DFT results

compound	system	method	remark	Sc segregation energy relative to the central layer of the film, negative for favorable segregation [eV per Sc]
substrate-free film of 7 cation layers cut parallel to (0001) from a wurtzite-type AlN crystal (P63mc)	2×2 slab, 3 OH⁻ on the positive face and 3 H⁺ on the negative face, 1 Sc on the Al sublattice per 33 Å² cell, in the outermost cation layer next to the OH⁻-covered face	one-shot HSE06 on r2SCAN+rVV10 orbitals and geometries	the same calculation in r2SCAN+rVV10 missed its lab check; includes a lasting rearrangement of the host	-2.024
free-standing ZrO$_{2}$ slab (parent phase: polar orthorhombic Pca21, orientation: (001), cation layers: 6)	polar axis along c, 1×2 supercell (53 Å²) with 2 OH⁻ adsorbed on the positive surface and 2 H⁺ on the negative surface, 2 Sc substituting for Zr and 1 oxygen vacancy, dopants in the outermost cation layer of the negative polar surface	r2SCAN on r2SCAN+rVV10 geometries	the same calculation in r2SCAN+rVV10 missed its lab check; the doped film is only metastable with the dopants in the middle; includes a lasting rearrangement of the host with the dopants in the middle; includes a rearrangement of a face with the dopants in the middle	-0.301
free-standing Hf$_{0.5}$Zr$_{0.5}$O$_{2}$ slab (parent phase: polar orthorhombic Pca21, orientation: (001), cation layers: 6)	polar c axis, alternate Hf and Zr layers, 1 × 2 in-plane cell, OH⁻/H⁺ passivation (2 of each, OH⁻ on the positive face, H⁺ on the negative face), 2 Sc-for-Hf substitution and 1 O vacancy per 53 Å² cell, dopants in the outermost cation plane at the positive face	r2SCAN+rVV10	this method missed its lab check; includes a lasting rearrangement of the host; includes a rearrangement of a face with the dopants in the middle	-0.138